Simulation summary

| Crystal | Space group | Case | Theory | Remark | Result |
|---|---|---|---|---|---|
| W guest atoms at the symmetric (10-11)[1-210] tilt boundary of hcp Ru | - | Ru-site substitution, solute areal density 1.52 nm⁻² | DFT-r2SCAN | - | nearest-neighbour W–Ru spacing (minimum) 2.62 Å; q_Bader(W solute) 0.89 e; change in grain boundary normal expansion with respect to the clean boundary 0.02 Å |
| gas-phase reaction AlCl2(NHEt) → AlCl2 + NHEt | - | - | a collision-limit estimate on PBE0-D3(BJ) | not checked against measurements | upper-limit estimate of log10(k_∞ / s⁻¹) at T = 200 °C -24.6; upper-limit estimate of log10(k_∞ / s⁻¹) at T = 300 °C -16.9; upper-limit estimate of log10(k_∞ / s⁻¹) at T = 400 °C -11.6 |
| a-Si3N4 surface bearing 4.3 NH2 groups and 4.3 NH groups per nm² | - | reaction N-H* + Hf(MeCp)2Me(OMe) → N-Hf(MeCp)2(OMe)* + CH4 (Hf(MeCp)2Me(OMe) = methoxo(methyl)bis(methylcyclopentadienyl)hafnium) at a full inhibitor layer of acetylacetone (enol) (bound by Hacac + NH2* → C5H7O2* + NH3; 3.4 per nm²), less one molecule per cell,, 1.16 nm² surface unit cell | ωB97M-V//r2SCAN+rVV10 | not checked against measurements; its edge-sharing tetrahedra may be unusually reactive; one patch of a glass that a learned potential made; the separated products may be too high; the slab has a lower form | reaction energy to the fully separated products, referenced to the separated reactants -0.28 eV |
| (10-10) face of GaN with no preadsorbed species | - | etch step Br2(g) → Br (on 1 Ga) + Br (on 1 N) (Br2 breaking its Br-Br bond), 0.99 nm² supercell | r2SCAN+rVV10 | so low a frequency is only rough | lower bound on the wavenumber of the unstable (imaginary) mode at the TS 35 cm^-1 |
| aqueous oxidation of the Si-Si bond of Si(OSiH3)(SiH3)(OH)-SiH3 (a cluster model of silicon with oxygen) by peracetic acid | - | reactants plus 3 explicit H2O, etchant conc. 1 M, multistep oxidative route | ωB97M-V/SMD//B3LYP-D4 | this method missed its lab check | Gibbs free energy barrier at 25 °C (largest rise from the reactants or any preceding minimum) 81.4 kJ mol⁻¹; log10 of the pseudo-first-order Eyring rate constant per bond in s⁻¹ at 25 °C and 1 mol/L etchant -1.5; per-bond log_10(k_TST/L mol⁻¹ s⁻¹) at 25 °C in the dilute limit -1.5 |
| HF-mediated Ge–O cleavage of Ge(OH)2F-OSiH3 in water (cluster model for the oxide of SiGe) | - | explicit solvation by 3 further H2O, 1 mol dm⁻³ etchant, by an associative mechanism | PBE0-D3(BJ)/SMD//B3LYP-D4 | this method missed its lab check; in ωB97M-V/SMD it lies below a neighboring minimum, so is no barrier from that side | G_rel of the 3rd TS (2 H transfers, T = 25 °C, separated reactants as reference) 31.6 kJ mol⁻¹; TS4 Gibbs energy ΔG referenced to the separate reactants at 25 °C (transfer of hydrogen) 30.8 kJ mol⁻¹ |
| lone lithium atom on a free-standing one-layer InSe membrane with one missing Se atom in the top face | - | - | r2SCAN+rVV10 | not checked against measurements | out-of-plane diffusion barrier across the sheet from the top side, from the landing site 1.18 eV; out-of-plane diffusion barrier across the sheet from the bottom side, from the landing site 1.22 eV |
| monoclinic hafnium oxide | - | Ti(Hf)–V(O) center, charge +1, spin 1/2, on the O site with 3 Hf at a mean 2.08 Å, about C1 symmetry, nucleus: Hf with 7 O at 2.06 to 2.27 Å, 3.32 Å from the atom with the most spin | PBEsol on HSE06 geometries | hardly checked against measurements for such a metal; the isotropic part lacks core polarization | isotropic hyperfine coupling constant of ¹⁷⁷Hf 16.3 MHz; ¹⁷⁷Hf dipolar HFC A_dip (A∥ = A_iso + 2A_dip) 0.46 MHz |
| Rh/Rh(111), single adatom at a B-type step with alternating Rh and Sn edge atoms | - | - | transition-state theory on PBEsol | the same calculation in r2SCAN+rVV10 missed its lab check on barriers; the adatom is metastable, as it's lower once it enters or rearranges the surface; the added element's arrangement is assumed; the prefactor is assumed, and may be tenfold off; only a scale, as the barrier is under 3 kT | push-out rate per path for descending the step at 400 °C 2.1e+11 s⁻¹ |
| Σ3 (111)[1-10] symmetric tilt grain boundary in fluorite NiSi2 | - | - | DFT-PBEsol | not checked against measurements | grain boundary energy 0.862 J m⁻² |
| Al2O3 | R-3c | corundum-type structure, in tension along [0001], other stresses relaxed | DFT-r2SCAN | this method missed its lab check; in r2SCAN an instability sets in before the peak | ideal tensile strength (first maximum of the true stress) 67.3 GPa; ratio of theoretical strength to Young's modulus (σ_th/E) 0.145 |
| amorphous InGaZnO4 (cooled at 270 K/ps) | - | O atom (bonded to 2 In and 2 Zn; 3.98 Å from the defect) at interstitial H (charge +1; as a hydroxyl; nearest metals Ga at 2.4 Å, Zn at 2.5 Å, Zn at 2.6 Å, In at 2.9 Å and Zn at 2.9 Å) | HSE06 on r2SCAN geometries | such values missed their lab check; a learned potential made the glass; includes a lasting rearrangement of the glass | electric quadrupole coupling constant C_Q of the O-17 nucleus 2.28 MHz |
| Ti_Si defect 3.8 Å beneath the Co/Si-terminated (110) surface of CoSi2 | - | - | BEEF-vdW on rescaled rev-vdW-DF2 geometries | the same calculation in rev-vdW-DF2 missed its lab check on pure metals | ΔE_sub (Ti from Ti(s), Si to Si(s)) -0.25 eV |
| loss of CO from InBr3(CO) to give InBr3 in the gas phase | - | - | r2SCAN-D4//ωB97X-D3(BJ) | not checked against measurements | bond cleavage energy at 0 K 0.32 eV |
| breaking of the Si–Br bond in SiH3-Br by aqueous HF2⁻ | - | explicit solvation by 3 further H2O, 1 mol dm⁻³ etchant, by an associative mechanism | ωB97M-V/SMD//B3LYP-D4 | this method missed its lab check; no saddle was found, so a constrained structure stands in for it | relative free energy of TS2 at 25 °C (Si-Br cleavage, separated reactants taken as zero) -16.2 kJ mol⁻¹ |
| amorphous indium gallium zinc oxide with an atomic ratio of In:Ga:Zn = 2:2:1 | - | Zn atom (bonded to 4 O at 1.89 to 2.15 Å), quenched sample no. 5, free of defects | DFT-r2SCAN | such values missed their lab check; a learned potential made the glass; the sign means little, as η is near 1 | ⁶⁷Zn C_Q 20.3 MHz; electric field gradient asymmetry parameter 0.91 |
| 4H-silicon carbide | - | Al(Si) center, 4H polytype, charge 0, spin 1/2, on the hexagonal site of Si, about C1 symmetry, nucleus: C with 3 Si at 1.85 to 1.86 Å and 1 Al at 1.99 Å, 3.23 Å from the atom with the most spin | r2SCAN on HSE06 geometries | the cell is far too small for this state; sensitive to the k-mesh | spin density integrated over the atom's Voronoi cell 0.060 electrons |
| pristine Si(001)(2×1) | - | band of the scissor of SiH2 bonded to two Ge (one mode per cell) at the reacting site after the step SiH2(g) → SiH2* (at neighbouring atoms of two dimers in one row (bare Ge and bare Ge)), 2.4 nm² supercell | rev-vdW-DF2 | not checked against measurements; the product may have lower forms | infrared intensity per cell for polarization perpendicular to the surface 47 km/mol |
| W(110) + (2×1)-O(3-fold hollow) at θ = 1/2 | - | reaction H2 → H* + H*, 1.13 nm² surface unit cell | rev-vdW-DF2//r2SCAN+rVV10 | r2SCAN+rVV10 missed its lab check on barriers; the saddle may be that of another motion | energy barrier with respect to the adsorbed state 0.11 eV; saddle-point energy relative to the isolated reactants 0.06 eV |
| host In-O bond close to the interface of an amorphous Al2O3 film on amorphous In3GaZn2O8 | - | 3.3 Å into the amorphous In3GaZn2O8 from interface 2, total charge 0, reaction: among the atoms of In-O + HF, a step that breaks Zn-O and O-H and forms Zn-O, Zn-O and O-H | r2SCAN+rVV10 + transition-state theory with a kT/h prefactor | one path at one site in one model; a more direct path may be much lower; not checked against measurements | common logarithm of the forward rate coefficient in s⁻¹, with zero-point correction, at 125 °C 0.4; common logarithm of the forward rate coefficient in s⁻¹, with zero-point correction, at 400 °C 5.7; base-10 logarithm of the reverse rate constant (s⁻¹) including zero-point energy at 125 °C -4.0; base-10 logarithm of the reverse rate constant (s⁻¹) including zero-point energy at 400 °C 3.1 |
| methylated amorphous SiO2 as a model for SiOCH, with 2.8 Si–CH3 nm⁻² and 1.4 OH nm⁻² | - | reaction O-H* + SiH2I2 → O-SiHI2* + H2, 1.45 nm² surface unit cell | rev-vdW-DF2//r2SCAN+rVV10 | r2SCAN+rVV10 missed its lab check on barriers; one patch of a glass that a learned potential made; the slab may have a lower form | energy barrier with respect to the adsorbed state 1.51 eV; saddle-point energy relative to the isolated reactants 0.96 eV |
| ruthenium monosilicide | Pm-3m, no. 221 | (210) face, outer planes as cut: Ru/Si/Ru/Si at depths of 0.0/0.7/1.3/2.0 Å | rev-vdW-DF2 | not checked against measurements | work function Φ 4.6 eV |
| C at the Σ13 (510)[001] symmetric tilt grain boundary in fcc Cu | - | one segregated atom for every 0.98 nm² of boundary | DFT-PBEsol | only its sign in r2SCAN was checked against measurements | ΔW_sep per solute atom (Rice-Wang), as-cleaved solute site, negative for embrittlement -0.07 eV |
| CO2 on bare, buckled-dimer Si0.5Ge0.5(100) with p(2×2) periodicity | - | intact molecule, surface coverage 0.82 nm^-2 | HSE06-D3//r2SCAN+rVV10 | the same calculation in r2SCAN+rVV10 missed its lab check; one random arrangement of the alloy | energy of adsorption, negative when adsorption is favorable -0.68 eV |
| dissociative electron ionisation of an isolated SiHClBr molecule into SiHBr⁺, atomic chlorine and 2 outgoing electrons | - | - | r2SCAN-D4//ωB97X-D3(BJ) | not checked against measurements | thermodynamic threshold (T = 0 K) 12.41 eV |
| clean (100) facet of the cubic polymorph of TaN (distorted structure) | - | Mo atom (bonded to 6 C) of intact adsorbed Mo(CO)6, adsorption density 0.65 nm⁻² | PBEsol ΔSCF on r2SCAN+rVV10 geometries | not checked against measurements; the thin slab distorts; the surface is metastable, as it has a lower form; the slab is probably too thin, so it may be 0.4 eV off; less sure for a transition metal in a compound | Mo 3d5/2 chemical shift ΔE_B referenced to Mo with 6 C neighbours in hexacarbonylmolybdenum vapour after adding the work function of the surface without the adsorbate -3.25 eV |
| clean (110)-oriented RuAl surface | - | Cl atom (bonded to Mo, and to Ru of the surface; one of 4 alike) of intact adsorbed MoCl5, adsorption density 1.00 nm⁻² | r2SCAN ΔSCF on r2SCAN+rVV10 geometries | not checked against measurements; at best metastable, as a reacted form is lower | chemical shift of the chlorine 2p3/2 binding energy relative to chlorine bonded to hydrogen in HCl vapour, corrected by adding the work function of the adsorbate-free surface -4.41 eV; initial-state contribution to the Cl 2p3/2 core-level shift relative to Cl bonded to H in gas-phase HCl, with the work function of the adsorbate-free surface added -0.10 eV; electronic relaxation part of the work-function-corrected chlorine 2p3/2 XPS shift vs. Cl attached to H in HCl vapour (Φ of the adsorbate-free surface added) -4.31 eV |
| Si-N bond breaking by acid hydrolysis (H3O⁺ in water, Si3N4 cluster model Si(NHSiH3)(NH2)2-NH2) | - | explicit solvation by 3 further H2O, 1 mol dm⁻³ etchant, by an associative mechanism | ωB97M-V/C-PCM//B3LYP-D4 | this method missed its lab check; in ωB97M-V/SMD it lies below a neighboring minimum, so is no barrier from that side | relative free energy of the second transition structure (H transfer) at 25 °C, with the sum of the isolated reactants set to zero -13.6 kJ mol⁻¹; G_rel of the 3rd TS (2 H transfers, T = 25 °C, separated reactants as reference) 0.4 kJ mol⁻¹ |
| Si–H bond scission by HF2⁻(aq) in the SiGe model cluster Si(GeH3)3–H | - | explicit solvation by 3 further H2O, 1 mol dm⁻³ etchant, by an associative mechanism | PBE0-D3(BJ)/SMD//B3LYP-D4 | this method missed its lab check | Gibbs free energy of association of the separated reactants into the reactant complex at 25 °C 28.6 kJ mol⁻¹; ΔG‡(TS1) relative to separated reactants (Si–F formation + 2 H transfers, 25 °C) 73.9 kJ mol⁻¹; G_rel of the intermediate (adduct, 25 °C, separated reactants as reference) 65.2 kJ mol⁻¹; ΔG‡ of TS2 (Si–H scission with H transfer, 25 °C) measured from the separated reactants 93.7 kJ mol⁻¹; relative Gibbs energy of the post-reaction complex (25 °C, separated reactants as zero) -11.0 kJ mol⁻¹ |
| the reaction HCOOH* → CHOH* + O* on Mo(110) precovered with 10.7 O per nm² | - | 1.12 nm² cell | optB88-vdW//rev-vdW-DF2 | the same calculation in rev-vdW-DF2 missed its lab check on clean surfaces' barriers; the layer has a lower arrangement that the search missed; the barrier may be far too high, as the path may not begin at the reactant's lowest pose; counts from the reactant's rearranged layer; the top may be too high, as its layer is in a higher form than the reactant's | transition-state energy relative to the separately adsorbed products 2.06 eV; TS energy shift, covered minus clean surface, gas-referenced 1.34 eV |
| an adlayer of NH3 on Si/Ti-terminated Ti5Si3(0001) | - | 1.44 nm² cell | harmonic free energies on rev-vdW-DF2 | not checked against measurements; rough, and ignores reactions | θ_eq(200 °C, 10 Pa NH3) 0.7 per nm²; θ_eq(300 °C, 10 Pa NH3) 0.0 per nm²; θ_eq(400 °C, 10 Pa NH3) 0.0 per nm² |
| pristine Pt(111) | - | one impact of a neutral 4 eV Xe atom, target at 0 K, bombarded at 45° to the normal, line of incidence 1.40 and 1.12 Å from two Pt atoms in the top surface plane, depth zero at the highest host atom, negative on the vacuum side | r2SCAN molecular dynamics | one trajectory, not a mean | increase in potential energy at t = 160.8 fs 1.65 eV; increase in potential energy at t = 172.8 fs 1.54 eV; increase in potential energy at t = 244.8 fs 1.04 eV; increase in potential energy at t = 316.8 fs 0.87 eV; increase in potential energy at t = 352.8 fs 0.62 eV; increase in potential energy at t = 424.8 fs 0.47 eV |